{"compound": "In-Ga-Zn oxide (amorphous, 2:3:1 metal atomic ratio)", "system": "O atom (bonded to 3 In; 2.80 Å from the defect) at interstitial H (charge -1; as H on metal; nearest metals Ga at 1.6 Å, In at 2.0 Å, Zn at 3.0 Å, Ga at 3.1 Å and In at 3.5 Å)", "method": "LAK on r2SCAN geometries", "remark": "such values missed their lab check; a learned potential made the glass; usually not the lowest form at this charge; includes a lasting rearrangement of the glass", "¹⁷O QCC (C_Q) [MHz]": 4.09}
{"compound": "amorphous InZnO_x (In/Zn = 2/1)", "system": "O atom (bonded to 3 In; 3.70 Å from the defect) at an O vacancy holding two H (charge +2; as one H on metal and a hydroxyl; the missing O was bonded to 4 In; nearest metals In at 2.1 Å, In at 2.3 Å, In at 2.3 Å, In at 2.7 Å and Zn at 3.7 Å)", "method": "r2SCAN", "remark": "such values missed their lab check; a learned potential made the glass", "¹⁷O QCC (C_Q) [MHz]": 5.59, "electric field gradient asymmetry parameter": 0.32}
{"compound": "In-Ga-Zn oxide (amorphous, 3:2:1 metal atomic ratio)", "system": "O atom (bonded to 2 In and 1 Ga; 3.66 Å from the defect) at an O vacancy (charge +2; the missing O was bonded to 2 In, 1 Ga and 1 Zn; nearest metals Ga at 2.0 Å, In at 2.1 Å, Zn at 2.2 Å, In at 2.2 Å and In at 3.4 Å)", "method": "LAK on r2SCAN geometries", "remark": "such values missed their lab check; a learned potential made the glass", "¹⁷O QCC (C_Q) [MHz]": 4.86}
{"compound": "InGaZnO4 in the amorphous state", "system": "O atom (bonded to 2 In, 1 Ga and 1 Zn; 2.87 Å from the defect) at an O vacancy with one H 2.4 Å away (charge -1; as H on metal; the missing O was bonded to 3 In and 1 Ga; the metals nearest to the vacant site are Ga at 1.4 Å, In at 1.9 Å, In at 2.1 Å, In at 2.5 Å and Ga at 3.4 Å)", "method": "LAK on r2SCAN geometries", "remark": "such values missed their lab check; a learned potential made the glass; it may ionize in a larger cell; metals trap two of the electrons, and in HSE06 such forms are almost never as stable as charge +1; the sign means little, as η is near 1", "¹⁷O QCC (C_Q) [MHz]": 1.97}
{"compound": "amorphous InGaO_x (In/Ga = 1/5)", "system": "O atom (of a hydroxyl; neighbours Ga at 1.84 Å (which has 4 O), Ga at 1.95 Å (4 O); H at 1.002 Å; 1.0 Å from the defect) at an O vacancy holding two H (charge +2; as one H on metal and a hydroxyl; the missing O was bonded to 3 Ga; nearest metals Ga at 1.8 Å, Ga at 2.1 Å, Ga at 2.1 Å, Ga at 3.1 Å and Ga at 3.6 Å)", "method": "LAK on r2SCAN geometries", "remark": "such values missed their lab check; a learned potential made the glass", "¹⁷O QCC (C_Q) [MHz]": 7.11, "electric field gradient asymmetry parameter": 0.46}
{"compound": "amorphous In-Ga oxide (In:Ga = 2:1)", "system": "O atom (bonded to 4 In; 2.63 Å from the defect) at an O vacancy holding one H (charge -1; as H on metal; the missing O was bonded to 4 In; nearest metals In at 2.1 Å, In at 2.2 Å, In at 2.3 Å, In at 2.4 Å and Ga at 2.7 Å)", "method": "LAK on r2SCAN geometries", "remark": "such values missed their lab check; a learned potential made the glass; it may ionize in a larger cell; metals trap two of the electrons, and in HSE06 such forms are almost never as stable as charge +1", "¹⁷O QCC (C_Q) [MHz]": 2.55}
{"compound": "amorphous In-Ga oxide (In:Ga = 1:1)", "system": "O atom (bonded to 1 In and 2 Ga; 3.56 Å from the defect) at interstitial H (charge -1; as a hydroxyl; nearest metals Ga at 2.4 Å, In at 2.7 Å, In at 2.8 Å, Ga at 3.0 Å and Ga at 3.1 Å)", "method": "HSE06 on r2SCAN geometries", "remark": "such values missed their lab check; a learned potential made the glass; it may ionize in a larger cell; metals trap two of the electrons, and in HSE06 such forms are almost never as stable as charge +1", "¹⁷O QCC (C_Q) [MHz]": 4.75}
{"compound": "amorphous Ga-Zn oxide (Ga:Zn = 1:2)", "system": "O atom (bonded to 3 Zn; 2.98 Å from the defect) at an O vacancy holding one H (charge -1; as H on metal; the missing O was bonded to 1 Ga and 3 Zn; nearest metals Zn at 1.8 Å, Zn at 1.9 Å, Zn at 1.9 Å, Ga at 2.3 Å and Zn at 3.2 Å)", "method": "LAK on r2SCAN geometries", "remark": "such values missed their lab check; a learned potential made the glass; metals trap two of the electrons, and in HSE06 such forms are almost never as stable as charge +1", "¹⁷O QCC (C_Q) [MHz]": 4.25}
{"compound": "In-Ga-Zn oxide (amorphous, 2:1:3 metal atomic ratio)", "system": "O atom (bonded to 1 In and 3 Zn; 1.58 Å from the defect) at an O vacancy with one H 3.7 Å away (charge +1; as H on metal; the missing O was bonded to 3 In and 2 Zn; the metals nearest to the vacant site are Zn at 2.2 Å, In at 2.2 Å, In at 2.3 Å, In at 2.5 Å and Zn at 2.5 Å)", "method": "HSE06 on r2SCAN geometries", "remark": "such values missed their lab check; a learned potential made the glass", "¹⁷O QCC (C_Q) [MHz]": -3.28}
{"compound": "amorphous InZnO_x (In/Zn = 1/5)", "system": "O atom (bonded to 1 In and 3 Zn at 1.94 to 2.12 Å), undefected host, quenched structure no. 6", "method": "HSE06 on r2SCAN geometries", "remark": "such values missed their lab check; a learned potential made the glass", "¹⁷O QCC (C_Q) [MHz]": 2.23}
{"compound": "In-Ga-Zn oxide (amorphous, 1:4:1 metal atomic ratio)", "system": "O atom (bonded to 3 Ga; 3.94 Å from the defect) at interstitial H (charge -1; as a hydroxyl; nearest metals Ga at 2.3 Å, Ga at 2.4 Å, Ga at 2.6 Å, Ga at 2.7 Å and Ga at 2.8 Å)", "method": "LAK on r2SCAN geometries", "remark": "such values missed their lab check; a learned potential made the glass; metals trap two of the electrons, and in HSE06 such forms are almost never as stable as charge +1; includes a lasting rearrangement of the glass", "¹⁷O QCC (C_Q) [MHz]": 5.26}
{"compound": "amorphous InZnO_x (In/Zn = 5/1)", "system": "O atom (bonded to 4 In at 2.14 to 2.29 Å), undefected host, quenched structure no. 4", "method": "HSE06 on r2SCAN geometries", "remark": "such values missed their lab check; a learned potential made the glass", "¹⁷O QCC (C_Q) [MHz]": 1.91}
{"compound": "amorphous InGaO_x (In/Ga = 1/2)", "system": "O atom (bonded to 1 In and 2 Ga; 3.34 Å from the defect) (the higher in coupling of 2 such) at an O vacancy (charge 0; the missing O was bonded to 3 In and 1 Ga; nearest metals In at 1.7 Å, Ga at 2.1 Å, In at 2.3 Å, In at 2.4 Å and Ga at 3.0 Å)", "method": "LAK on r2SCAN geometries", "remark": "such values missed their lab check; a learned potential made the glass", "¹⁷O QCC (C_Q) [MHz]": -2.46}
{"compound": "amorphous GaZnO_x (Ga/Zn = 1/5)", "system": "O atom (bonded to 4 Zn; 2.89 Å from the defect) at an O vacancy holding one H (charge -1; as H on metal; the missing O was bonded to 4 Zn; nearest metals Zn at 1.9 Å, Zn at 2.0 Å, Zn at 2.1 Å, Zn at 2.2 Å and Zn at 3.4 Å)", "method": "HSE06 on r2SCAN geometries", "remark": "such values missed their lab check; a learned potential made the glass; it may ionize in a larger cell; metals trap two of the electrons, and in HSE06 such forms are almost never as stable as charge +1", "¹⁷O QCC (C_Q) [MHz]": 0.66}
{"compound": "amorphous GaZnO_x (Ga/Zn = 1/1)", "system": "O atom (bonded to 3 Ga at 1.85 to 1.91 Å), undefected host, quenched structure no. 7", "method": "HSE06 on r2SCAN geometries", "remark": "such values missed their lab check; a learned potential made the glass", "¹⁷O QCC (C_Q) [MHz]": 5.78}
{"compound": "amorphous In-Ga-Zn oxide (In:Ga:Zn = 1:3:6)", "system": "O atom (bonded to 1 In, 1 Ga and 1 Zn at 1.85 to 2.13 Å), defect-free, quenched sample 7", "method": "r2SCAN", "remark": "such values missed their lab check; a learned potential made the glass", "¹⁷O QCC (C_Q) [MHz]": 3.36, "electric field gradient asymmetry parameter": 0.56}
{"compound": "amorphous In-Zn oxide (In:Zn = 1:2)", "system": "O atom (bonded to 2 In and 1 Zn at 1.96 to 2.14 Å), defect-free, quenched sample 4", "method": "r2SCAN", "remark": "such values missed their lab check; a learned potential made the glass", "¹⁷O QCC (C_Q) [MHz]": 5.29, "electric field gradient asymmetry parameter": 0.45}
{"compound": "amorphous Ga-Zn oxide (Ga:Zn = 5:1)", "system": "O atom (bonded to 2 Ga and 1 Zn at 1.80 to 2.15 Å), defect-free, quenched sample 6", "method": "HSE06 on r2SCAN geometries", "remark": "such values missed their lab check; a learned potential made the glass", "¹⁷O QCC (C_Q) [MHz]": 5.84}
{"compound": "Ga2O3 in the amorphous state", "system": "O atom (bonded to 3 Ga; 3.44 Å from the defect) at an O vacancy (charge +2; the missing O was bonded to 3 Ga; nearest metals Ga at 1.6 Å, Ga at 2.5 Å, Ga at 2.7 Å, Ga at 3.2 Å and Ga at 3.3 Å)", "method": "HSE06 on r2SCAN geometries", "remark": "such values missed their lab check; a learned potential made the glass", "¹⁷O QCC (C_Q) [MHz]": 7.16}
{"compound": "In-Ga-Zn oxide (amorphous, 1:2:1 metal atomic ratio)", "system": "O atom (bonded to 1 In, 1 Ga and 1 Zn at 1.85 to 2.18 Å), undefected host, quenched structure no. 8", "method": "HSE06 on r2SCAN geometries", "remark": "such values missed their lab check; a learned potential made the glass", "¹⁷O QCC (C_Q) [MHz]": 6.31}
{"compound": "In-Ga-Zn oxide (amorphous, 1:3:2 metal atomic ratio)", "system": "O atom (bonded to 1 In and 2 Ga; 3.61 Å from the defect) at interstitial H (charge +1; as a hydroxyl; nearest metals Zn at 2.2 Å, Zn at 2.4 Å, In at 2.6 Å, Zn at 2.6 Å and Ga at 2.9 Å)", "method": "LAK on r2SCAN geometries", "remark": "such values missed their lab check; a learned potential made the glass", "¹⁷O QCC (C_Q) [MHz]": 5.30}
{"compound": "In-Ga-Zn oxide (amorphous, 1:1:4 metal atomic ratio)", "system": "O atom (bonded to 2 In and 2 Zn; 3.22 Å from the defect) at an O vacancy with one H 3.4 Å away (charge -1; as H on metal; the missing O was bonded to 1 Ga and 2 Zn; the metals nearest to the vacant site are Zn at 1.6 Å, Zn at 1.7 Å, Zn at 2.1 Å, Zn at 2.2 Å and Zn at 3.3 Å)", "method": "LAK on r2SCAN geometries", "remark": "such values missed their lab check; a learned potential made the glass; it may ionize in a larger cell; metals trap two of the electrons, and in HSE06 such forms are almost never as stable as charge +1; includes a lasting rearrangement of the glass", "¹⁷O QCC (C_Q) [MHz]": -3.05}
{"compound": "In-Ga-Zn oxide (amorphous, 3:1:1 metal atomic ratio)", "system": "O atom (bonded to 2 In and 1 Zn; 2.79 Å from the defect) at an O vacancy (charge +2; the missing O was bonded to 3 In and 1 Zn; nearest metals In at 2.5 Å, In at 2.6 Å, Zn at 2.7 Å, In at 2.9 Å and In at 3.4 Å)", "method": "r2SCAN", "remark": "such values missed their lab check; a learned potential made the glass", "¹⁷O QCC (C_Q) [MHz]": 2.87, "electric field gradient asymmetry parameter": 0.52}
{"compound": "In-Ga-Zn oxide (amorphous, 4:1:1 metal atomic ratio)", "system": "O atom (bonded to 2 In, 1 Ga and 1 Zn; 3.66 Å from the defect) at an O vacancy holding one H (charge -1; as H on metal; the missing O was bonded to 2 In, 1 Ga and 1 Zn; nearest metals Zn at 2.0 Å, In at 2.2 Å, In at 2.3 Å, Ga at 2.5 Å and Ga at 3.3 Å)", "method": "r2SCAN", "remark": "such values missed their lab check; a learned potential made the glass; it may ionize in a larger cell; metals trap two of the electrons, and in HSE06 such forms are almost never as stable as charge +1", "¹⁷O QCC (C_Q) [MHz]": -1.85, "electric field gradient asymmetry parameter": 0.31}
{"compound": "In-Ga-Zn oxide (amorphous, 5:1:6 metal atomic ratio)", "system": "O atom (bonded to 1 In, 1 Ga and 2 Zn; 2.57 Å from the defect) at interstitial H (charge -1; as H on metal; nearest metals In at 1.8 Å, Ga at 2.2 Å, Zn at 2.6 Å, Zn at 2.7 Å and Ga at 2.9 Å)", "method": "r2SCAN", "remark": "such values missed their lab check; a learned potential made the glass; usually not the lowest form at this charge", "¹⁷O QCC (C_Q) [MHz]": -4.03, "electric field gradient asymmetry parameter": 0.53}
{"compound": "In-Ga-Zn oxide (amorphous, 2:1:2 metal atomic ratio)", "system": "O atom (bonded to 2 Ga and 1 Zn at 1.83 to 1.95 Å), undefected host, quenched structure no. 5", "method": "HSE06 on r2SCAN geometries", "remark": "such values missed their lab check; a learned potential made the glass", "¹⁷O QCC (C_Q) [MHz]": 3.44}
{"compound": "In-Ga-Zn oxide (amorphous, 1:1:2 metal atomic ratio)", "system": "O atom (bonded to 1 In, 1 Ga and 2 Zn; to 1 In and 2 Zn without the defect; 2.49 Å from the defect) at an O vacancy with one H 4.8 Å away (charge -1; as H on metal; the missing O was bonded to 1 In and 2 Zn; the metals nearest to the vacant site are In at 1.4 Å, Zn at 2.0 Å, Zn at 2.5 Å, Zn at 3.1 Å and Zn at 3.3 Å)", "method": "HSE06 on r2SCAN geometries", "remark": "such values missed their lab check; a learned potential made the glass; metals trap two of the electrons, and in HSE06 such forms are almost never as stable as charge +1", "¹⁷O QCC (C_Q) [MHz]": -1.64}